{"formula": "α-cristobalite SiO2", "sg": "P4_12_12", "case": "(001) slab, 5.3 Å film", "xc": "GGA-PBE", "remark": "doubtful", "geometric slab thickness excluding atomic radii [Å]": 4.467}
{"formula": "Sr2H3I", "sg": "P-3m1", "case": "(11-20) slab, 10.6 Å film", "xc": "GGA-PBE", "geometric slab thickness excluding atomic radii [Å]": 9.055, "minimum nearest-neighbour distance [Å]": 2.326}
{"formula": "Li2HCl", "sg": "R-3m", "case": "(11-20) surface, 11.6 Å film", "xc": "GGA-PBEsol", "geometric slab thickness excluding atomic radii [Å]": 10.64, "minimum nearest-neighbour distance [Å]": 1.919}
{"formula": "AgHF2", "sg": "R-3m", "case": "(10-10) surface, 8.9 Å film", "xc": "GGA-PBE", "geometric slab thickness excluding atomic radii [Å]": 7.674, "minimum nearest-neighbour distance [Å]": 1.025}
{"formula": "ZnMgHF3", "sg": "Cmcm", "case": "(110) slab, 9.0 Å film", "xc": "GGA-PBEsol", "geometric slab thickness excluding atomic radii [Å]": 7.601, "minimum nearest-neighbour distance [Å]": 1.525}
{"formula": "alpha-Ca", "case": "(110) slab, 9.6 Å film", "xc": "GGA-PBEsol", "geometric slab thickness excluding atomic radii [Å]": 7.614}
{"formula": "EuGe2-type SrGe2", "case": "(11-20) slab, 6.2 Å film", "xc": "r²SCAN", "remark": "doubtful: the cell may not be fully relaxed", "geometric slab thickness excluding atomic radii [Å]": 4.525}
{"formula": "CuLiHBr", "sg": "R3m", "case": "(11-20) slab, 5.6 Å film", "xc": "GGA-PBE", "geometric slab thickness excluding atomic radii [Å]": 4.157, "minimum nearest-neighbour distance [Å]": 1.551}
{"formula": "CsRbH2", "sg": "R-3m", "case": "(11-20) surface, 4.3 Å film", "xc": "GGA-PBEsol", "geometric slab thickness excluding atomic radii [Å]": 2.309, "minimum nearest-neighbour distance [Å]": 2.706}
{"formula": "monoclinic NaOH", "sg": "P21/m", "case": "(010) surface, 6.7 Å film", "xc": "r²SCAN", "geometric slab thickness excluding atomic radii [Å]": 5.875, "minimum nearest-neighbour distance [Å]": 0.961}
{"formula": "Hf2CH", "sg": "R-3m", "case": "(11-20) slab, 9.8 Å film", "xc": "GGA-PBEsol", "geometric slab thickness excluding atomic radii [Å]": 8.167, "minimum nearest-neighbour distance [Å]": 2.110}
{"formula": "Ga3As2Sb", "sg": "I-4m2", "case": "(100) slab, 4.1 Å film", "xc": "GGA-PBEsol", "remark": "doubtful", "geometric slab thickness excluding atomic radii [Å]": 3.802}
{"formula": "matlockite-type BaHCl", "case": "(100) slab, 11.1 Å film", "xc": "GGA-PBE", "geometric slab thickness excluding atomic radii [Å]": 8.972, "minimum nearest-neighbour distance [Å]": 2.540}
{"formula": "austenite (Fe)", "case": "(001) slab, 14.0 Å film", "xc": "GGA-PBE", "remark": "not the ground state; doubtful", "geometric slab thickness excluding atomic radii [Å]": 13.01}
{"formula": "bcc K", "case": "(110) slab, 3.7 Å film", "xc": "GGA-PBEsol", "geometric slab thickness excluding atomic radii [Å]": 0.000}
{"formula": "fcc LaH3", "case": "(110) slab, 11.8 Å film", "xc": "GGA-PBE", "geometric slab thickness excluding atomic radii [Å]": 10.39, "minimum nearest-neighbour distance [Å]": 2.255}
{"formula": "Hg3Li", "sg": "P6_3/mmc", "case": "(0001) slab, 4.8 Å film", "xc": "r²SCAN", "geometric slab thickness excluding atomic radii [Å]": 2.659}
{"formula": "TiInF4", "sg": "P-43m", "case": "(110) slab, 7.3 Å film", "xc": "GGA-PBE", "geometric slab thickness excluding atomic radii [Å]": 5.836}
{"formula": "diaspore (HAlO2)", "case": "(110) slab, 5.5 Å film", "xc": "GGA-PBE", "geometric slab thickness excluding atomic radii [Å]": 8.447, "minimum nearest-neighbour distance [Å]": 0.982}
{"formula": "NaRbHI", "sg": "P4mm", "case": "(110) slab, 12.3 Å film", "xc": "GGA-PBE", "geometric slab thickness excluding atomic radii [Å]": 9.854, "minimum nearest-neighbour distance [Å]": 2.129}
{"formula": "NaFeO2", "sg": "R-3m", "case": "(11-20) surface, 7.1 Å film", "xc": "LDA", "geometric slab thickness excluding atomic radii [Å]": 6.288}
{"formula": "Li2TaNbO6", "sg": "R-3", "case": "(11-20) surface, 10.4 Å film", "xc": "GGA-PBE", "geometric slab thickness excluding atomic radii [Å]": 10.15, "minimum nearest-neighbour distance [Å]": 1.776}
{"formula": "AuYS2", "sg": "P3m1", "case": "(11-20) surface, 8.8 Å film", "xc": "GGA-PBE", "geometric slab thickness excluding atomic radii [Å]": 7.163}
{"formula": "pyrite-type AuSb2", "case": "(001) slab, 6.8 Å film", "xc": "GGA-PBE", "remark": "doubtful: the cells may differ in a second way, such as a distortion that only some of them made, so their differences needn't come from the stated change", "geometric slab thickness excluding atomic radii [Å]": 4.988}